{"formula": "CaAuIn", "sg": "Pnma", "case": "r2SCAN-relaxed structure, b < a < c", "xc": "r2SCAN + Boltzmann transport with a constant mean free path", "remark": "not checked against measurements", "transverse orbital magnetoresistance Δρ/ρ (averaged over three axes, with field times mean free path at 100 T nm) [%]": 2.4, "transverse orbital magnetoresistance Δρ/ρ (averaged over three axes, with field times mean free path at 1000 T nm) [%]": 52, "longitudinal orbital magnetoresistance Δρ/ρ (averaged over three axes, with field times mean free path at 100 T nm) [%]": 1.1, "longitudinal orbital magnetoresistance Δρ/ρ (averaged over three axes, with field times mean free path at 1000 T nm) [%]": 19}
{"formula": "amorphous Ga-Zn-O with Ga:Zn = 1:1", "case": "Ga atom (neighbours O at 1.81, 1.86, 1.89, 2.06 and 2.13 Å; nearest metal Ga at 2.78 Å; 2.4 Å from the defect) at interstitial H (charge +1; as a hydroxyl; nearest metals Ga at 2.4 Å, Ga at 2.4 Å, Ga at 2.9 Å, Ga at 3.1 Å and Ga at 3.7 Å)", "xc": "DFT-r2SCAN", "remark": "such values missed their lab check; a learned potential made the glass", "quadrupole coupling C_Q of ⁷¹Ga [MHz]": 20.7, "field-gradient asymmetry η": 0.25}
{"formula": "bare (0001) face of beta-Si3N4", "case": "O atom (bonded to C, and to Si of the surface) of intact adsorbed acetic acid, adsorbate coverage of 0.67 per nm²", "xc": "HSE06 ΔSCF on r2SCAN+rVV10 geometries", "remark": "not checked against measurements; the surface is metastable, as it has a lower form; at best metastable, as a reacted form is lower", "core-level O 1s binding-energy shift (relative to O bonded to C in gaseous AcOH) [eV]": -0.89}
{"formula": "the gas-phase dissociation SO2Br⁻ → SOBr⁻ + O", "xc": "ωB97M-V//ωB97X-D3(BJ)", "remark": "not checked against measurements; a ground state's spin is unsure", "dissociation energy at 0 K [eV]": 5.85}